1. trigonal Ru₅Co (P-3m1), Ag_{Ru} (site 5 of 5), 2.5% Ag-doped: TASK density of electronic states g(E) within roughly 0.4 eV on either side of the Fermi level 0.869 states/eV per atom, spin polarization near the Fermi level -8.33 %, net μ_spin per cell 13.75 Bohr magnetons, maximum atom-resolved spin moment 1.854 Bohr magnetons
2. tetragonal VIr₆Rh (P4/mmm), Mn_{Ir} (next to 8 Ir and 4 Rh), 1-in-24 replacement: DFT-r2SCAN density of electronic states g(E) within roughly 0.4 eV on either side of the Fermi level 0.858 states/eV per atom, spin polarization near the Fermi level 1.64 %, net μ_spin per cell 3.931 Bohr magnetons, maximum atom-resolved spin moment 3.717 Bohr magnetons
3. cubic NiGaSn (F-43m): DFT-r2SCAN density of electronic states g(E) within roughly 0.4 eV on either side of the Fermi level 0.330 states/eV per atom
4. trigonal TaW₃S₇Te (P3m1), Br_{S} (site 4 of 7), 1-in-28 replacement: HSE06+D3(BJ) density of electronic states g(E) within roughly 0.4 eV on either side of the Fermi level 0.207 states/eV per atom
5. cubic Sc₄Rh₇Ge₆ (Im-3m), Mg_{Sc}, 1-in-8 replacement: rev-vdW-DF2 density of electronic states g(E) within roughly 0.4 eV on either side of the Fermi level 0.428 states/eV per atom
6. rhombohedral SrRuIr₂Ga₄ (R-3m), Ba_{Sr}, 1-in-4 replacement: DFT-r2SCAN density of electronic states g(E) within roughly 0.4 eV on either side of the Fermi level 0.389 states/eV per atom
7. orthorhombic Cu₄GaGe (Imma), Pt_{Cu} (next to 7 Cu, 4 Ga and 1 Ge), 6.25% Pt-doped: DFT-r2SCAN (remark: doubtful: the cells may differ in a second way, such as a distortion that only some of them made, so their differences needn't come from the stated change) density of electronic states g(E) within roughly 0.4 eV on either side of the Fermi level 0.226 states/eV per atom
8. trigonal Hf₃Fe₂In₃ (P31m), Zn_{In}, 1-in-9 replacement: DFT-PBEsol density of electronic states g(E) within roughly 0.4 eV on either side of the Fermi level 0.788 states/eV per atom
9. PdTeI (P42/mmc), Cu substituting for Pd, 1 in 8: OFR2 density of electronic states g(E) within roughly 0.4 eV on either side of the Fermi level 0.475 states/eV per atom
10. hexagonal HfZrN₂ (P-6m2), Mo_{Zr}, 1-in-9 replacement: DFT-PBEsol density of electronic states g(E) within roughly 0.4 eV on either side of the Fermi level 0.272 states/eV per atom
11. orthorhombic TaNb₁₂Sb₃ (Pmmm), Ti_{Nb} (site 3 of 5), 4.17% Ti-doped: HISS density of electronic states g(E) within roughly 0.4 eV on either side of the Fermi level 0.521 states/eV per atom
12. rhombohedral Yb₉Si₁₃Ge₂ (R3), distant dopant pair: optB88-vdW (remark: doubtful) density of electronic states g(E) within roughly 0.4 eV on either side of the Fermi level 0.386 states/eV per atom
13. ZrRuAu2 (P4/mmm): DFT-r2SCAN (remark: doubtful) density of electronic states g(E) within roughly 0.4 eV on either side of the Fermi level 0.218 states/eV per atom
14. triclinic Zr₆B₂CS₃ (P-1), Br_{S} (site 1 of 2), 1-in-9 replacement: DFT-PBEsol density of electronic states g(E) within roughly 0.4 eV on either side of the Fermi level 0.340 states/eV per atom
15. Zr2Mo3Ge4 (P21/c): r2SCAN+SOC density of electronic states g(E) within roughly 0.4 eV on either side of the Fermi level 0.612 states/eV per atom
16. cubic V (Im-3m), Na_{V}, 1-in-32 replacement: DFT-r2SCAN density of electronic states g(E) within roughly 0.4 eV on either side of the Fermi level 1.487 states/eV per atom
17. cubic FeCoNiAl (F-43m): DFT-r2SCAN density of electronic states g(E) within roughly 0.4 eV on either side of the Fermi level 0.610 states/eV per atom, spin polarization near the Fermi level -55.43 %, maximum atom-resolved spin moment 3.181 Bohr magnetons
18. rhombohedral Y₈Si₃Te₃Se (R-3m), neutral Hᵢ, 30-atom supercell: r2SCAN+D3(BJ) density of electronic states g(E) within roughly 0.4 eV on either side of the Fermi level 0.350 states/eV per atom
19. A15 Nb₃Pt (Pm-3n), Y_{Pt}, 1-in-8 replacement: DFT-PBEsol density of electronic states g(E) within roughly 0.4 eV on either side of the Fermi level 1.055 states/eV per atom
20. tetragonal HfRu₂Si₂ (I4/mmm), Ga_{Si}, 1-in-10 replacement: DFT-HSE06 density of electronic states g(E) within roughly 0.4 eV on either side of the Fermi level 0.270 states/eV per atom
21. hexagonal Mg₁₄CuAl (P-6m2): r2SCAN+D3(BJ) density of electronic states g(E) within roughly 0.4 eV on either side of the Fermi level 0.321 states/eV per atom
22. monoclinic CoRhPtAl₄ (C2/m): r2SCAN+rVV10 density of electronic states g(E) within roughly 0.4 eV on either side of the Fermi level 0.325 states/eV per atom, mixing energy relative to Co₂PtAl₄ and Rh₂PtAl₄ in the R-3m structure 6.098 meV/atom
23. orthorhombic MnCuFeGe₃ (Imma): SOGGA density of electronic states g(E) within roughly 0.4 eV on either side of the Fermi level 0.681 states/eV per atom, spin polarization near the Fermi level -2.60 %, maximum atom-resolved spin moment 1.926 Bohr magnetons
24. trigonal HfMoCN (P31m), Bi_{Mo} (3-fold site), 1-in-9 replacement: r2SCAN+SOC density of electronic states g(E) within roughly 0.4 eV on either side of the Fermi level 0.301 states/eV per atom
25. Nb₂GaC MAX phase, W_{Nb}, 1-in-16 replacement: DFT-PBEsol density of electronic states g(E) within roughly 0.4 eV on either side of the Fermi level 0.403 states/eV per atom
26. half-Heusler YbPtSb, neutral Yb_{Pt}, 24-atom supercell: DFT-HSE06 density of electronic states g(E) within roughly 0.4 eV on either side of the Fermi level 0.881 states/eV per atom
27. Hf2Zr2S5Te3 (P1), neutral Te-on-S antisite (site 4 of 5), 24-atom cell: DFT (LDA) density of electronic states g(E) within roughly 0.4 eV on either side of the Fermi level 0.217 states/eV per atom
28. cubic Ti₂MoPd (Fm-3m), neutral Mo_{Pd}, 32-atom supercell: DFT-r2SCAN density of electronic states g(E) within roughly 0.4 eV on either side of the Fermi level 0.686 states/eV per atom
29. tetragonal MgSc₂Ru₄Al (P4/mmm), Sn_{Al}, 1-in-4 replacement: DFT-r2SCAN density of electronic states g(E) within roughly 0.4 eV on either side of the Fermi level 0.956 states/eV per atom
30. tetragonal PtNiSi (P4/nmm), In_{Si}, 1-in-8 replacement: DFT-PBEsol density of electronic states g(E) within roughly 0.4 eV on either side of the Fermi level 0.196 states/eV per atom
31. tetragonal La₈Ge₅Bi (I-4), Si_{Ge} (site 1 of 2), 1-in-10 replacement: r2SCAN+SOC density of electronic states g(E) within roughly 0.4 eV on either side of the Fermi level 0.597 states/eV per atom
32. rhombohedral YZrPSe (R3m), neutral Vac_{Y}, 28-atom supercell: DFT-PBEsol density of electronic states g(E) within roughly 0.4 eV on either side of the Fermi level 0.365 states/eV per atom